1. ReAl12 (space group Im-3), (001) surface, 11.2 Å film: r²SCAN avg. NN distance r$_{NN}$ 2.659 Å, z$_{max}$ − z$_{min}$ of the slab's atomic positions 10.02 Å, shortest nearest-neighbor distance 2.615 Å
2. Ta$_{3}$NbV$_{2}$C$_{6}$ (space group P4mm), neutral Vac$_\text{C}$ defect (next to 1 Nb and 5 Ta), supercell of 48 atoms: r²SCAN density of states N(E) averaged over approximately E$_{F}$ ± 0.4 eV 0.439 states/eV per atom
3. CoNbGe$_{2}$ (space group P4/nmm), (100) surface, 12.9 Å thick layer: HSE03 work function 4.44 eV
4. Mg$_{2}$SnSiN$_{4}$ (space group I-42m), P$_\text{N}$ defect, dopant: P, 12.5%: HSE06 a-axis lattice constant 4.631 Å, length of lattice vector c 9.742 Å, average distance from the impurity site to its closest neighbour 2.151 Å, relative change in volume per atom 8.797 %
5. PuOsB4 (space group Cmmm): AM05 (remark: not the ground state) calculated VBM–CBM gap 0.00 eV
6. VCrRuGa (space group F-43m): PET-OMat-S (machine-learned potential) average volume per atom 13.5 Å³ per atom
7. SnGeTe$_{3}$ (space group P-31m): rMS-RPBEl (remark: doubtful: it includes the strain energy of another functional's geometry) E$_{f}$ -0.12 eV/atom
8. LaAu2ZnAl (space group I-4m2), (100) surface, 4.2 Å film: r²SCAN surface energy γ 1.24 J/m^2
9. Zr2TiPdNi3P4 (space group Pm): r²SCAN density of states N(E) averaged over approximately E$_{F}$ ± 0.4 eV 0.356 states/eV per atom, energy of mixing ΔE$_{mix}$ (reference states: Zr$_{3}$PdNi$_{3}$P$_{4}$ and Ti$_{3}$PdNi$_{3}$P$_{4}$, both in space group Pm) 13.74 meV atom⁻¹
10. ZnVO$_{3}$ (space group Cmcm): r²SCAN (remark: doubtful) calculated largest E$_{g}$ near the Fermi energy 1.723 eV
11. Pd2ZnIn (space group P4/mmm), neutral In vacancy, 32-atom cell: LDA density of states N(E) averaged over approximately E$_{F}$ ± 0.4 eV 0.397 states/eV per atom
12. δ-Pd$_{2}$Al$_{3}$ (space group P-3m1), Si$_\text{Pd}$ defect, sublattice concentration 1/18: r2SCAN+SOC density of states N(E) averaged over approximately E$_{F}$ ± 0.4 eV 0.202 states/eV per atom
13. Na$_{8}$Mo$_{2}$N$_{4}$SO$_{3}$ (space group P1): GGA-PBEsol (remark: doubtful) harmonic mean of the directional hole effective masses 6.668 m0
14. Cs2HfBrI5 (space group I4mm), Te substituting for Br, 1 in 4: OFR2 total magnetic moment per cell 1.001 Bohr magnetons, maximum local spin moment 0.357 Bohr magnetons
15. MoCo3Ni4 (space group I4/mmm), (100) surface, 3.5 Å film: EAM (force field) surface energy γ 1.97 J/m^2
16. YScSb$_{2}$, thin (001)-oriented layer, ≈8-Å-thick layer, film plane {110} in the underlying cubic frame: HSE06 calculated VBM–CBM gap 0.00 eV
17. Pt$_{2}$Cu (space group Cmcm), (001) surface, 7.7 Å thick layer: HSE06 density of states N(E) averaged over approximately E$_{F}$ ± 0.2 eV 0.456 states/eV per atom
18. ZrAuGa (space group Pnma), (110) surface, 3.4 Å thick layer: HSEsol+SOC density of states N(E) averaged over approximately E$_{F}$ ± 0.2 eV 0.470 states/eV per atom
19. HfTaFe4 (space group F-43m), neutral Ta vacancy, 24-atom cell, from the pure elements: rSCAN (remark: doubtful: it includes the strain energy of another functional's geometry) energy of formation 2.91 eV
20. ZrCrB (space group P4/nmm), neutral B$_\text{i}$ defect, pure-element reservoirs, 24-atom supercell: r²SCAN energy of formation 0.98 eV
21. Ba$_{2}$ScSnO$_{6}$ (space group P4/mmm): GGA-PBEsol density of states N(E) averaged over approximately E$_{F}$ ± 0.4 eV 0.710 states/eV per atom
22. RuRh$_{2}$ (space group I4/mmm), (001) surface, 22.7 Å thick layer: HISS density of states N(E) averaged over approximately E$_{F}$ ± 0.2 eV 0.722 states/eV per atom
23. AgAu$_{3}$Hg$_{4}$Se$_{2}$S$_{2}$ (space group P1): SOGGA (remark: doubtful: it includes the strain energy of another functional's geometry) energy of mixing ΔE$_{mix}$ (reference states: AgAu$_{3}$Hg$_{4}$S$_{4}$ and AgAu$_{3}$Hg$_{4}$Se$_{4}$, both in space group P-1) 1.014 meV atom⁻¹
24. Sc$_{5}$N$_{4}$ (space group R-3m): LDA density of states N(E) averaged over approximately E$_{F}$ ± 0.4 eV 0.331 states/eV per atom
25. Nb$_{4}$GaGe (space group P4/mcc), (101) surface, 10.0 Å thick layer: r²SCAN surface energy γ 2.22 J/m^2
26. full-Heusler TiNi$_{2}$Sn, (110) surface, 6.4 Å thick layer: r2SCAN+rVV10 surface energy γ 1.88 J/m^2
27. Sc$_{4}$AsSe$_{4}$ (space group I4/m): GGA-PBEsol average volume per atom 21.5 Å³ per atom
28. Ru3Co4Rh (space group Pmm2): GGA-PBEsol calculated VBM–CBM gap 0.00 eV
29. Ti$_{6}$CuTe$_{2}$ (space group P-62m): r2SCAN+SOC average volume per atom 17.6 Å³ per atom
30. TiTaNbRu$_{3}$ (space group P4mm): vdW-DF2 density of states N(E) averaged over approximately E$_{F}$ ± 0.2 eV 0.815 states/eV per atom
31. Mg$_{3}$Y$_{3}$Hg$_{3}$TlIn$_{2}$ (space group Imm2): HSE06 calculated VBM–CBM gap 0.00 eV
32. V3Mo (space group Cmcm), (001) surface, 4.3 Å film: HSE06 calculated VBM–CBM gap 0.00 eV